Calculated properties

| compound | space group | case | method | remark | result |
|---|---|---|---|---|---|
| 15R-silicon carbide | R3m | substitutional Li impurity at the Si site (Li_Si) (site 3 of 5), substitution level 1/35 | PBEsol+SOC | - | total spin moment ms of the cell 3 μ_B; highest spin magnetic moment among all atomic sites 0.261 μ_B; maximum absolute m_orb over all atomic sites 0.000 μ_B |
| Ti2MoC3 | Pnma | (001) surface, 9.1 Å film | DFT-PBEsol | - | DOS within ~0.2 eV of EF 0.390 states/eV per atom |
| Ba₂Pd₄SnSb₃ | P4̄m2 | neutral vacant Ba site (Va_Ba), 30-atom host supercell | r2SCAN+SOC | - | DOS within ~0.4 eV of EF 0.518 states/eV per atom |
| RhCo₈S₈ | I4/mmm | - | DFT-HSE06 | - | DOS within ~0.4 eV of EF 0.345 states/eV per atom |
| CdSn2As2 | R-3m | Mg substituting for Cd, 25% Mg | DFT (LDA) | - | DOS within ~0.4 eV of EF 0.292 states/eV per atom |
| Y₃Sc₂InN₆ | C2/m | (100) slab, 15.0 Å thick film | DFT (LDA) | - | conduction band minimum below the vacuum level 3.28 eV |
| Sb₂STe₂ | Cm | neutral S self-interstitial (Sᵢ), vs. pure elements, 30 atoms/cell | optB88-vdW | doubtful: it includes the strain energy of another functional's geometry | E_f 1.38 eV |
| ScAl₂P₃ | P6̄m2 | neutral antisite Al on the Sc sublattice (Al_Sc), 24-atom host supercell | DFT-PBEsol | - | DOS within ~0.4 eV of EF 0.272 states/eV per atom |
| Y₄AuCu₂Zn | R3̄m | (101̄0) slab, 7.1 Å thick film | r2SCAN+SOC | - | work function φ 3.13 eV |
| In₂TeS₄ | I4/m | - | DFT-r2SCAN | - | average volume per atom 26.7 Å³ per atom |
| plattnerite (lead dioxide) | - | substitutional Au impurity at the Pb site (Au_Pb), substitution level 1/8 | MACE-MPA-0 (machine-learned potential) | - | substitution energy 3.37 eV |
| Ca₆Mg₂N | Fm3̄m | - | WC | - | DOS within ~0.2 eV of EF 0.882 states/eV per atom |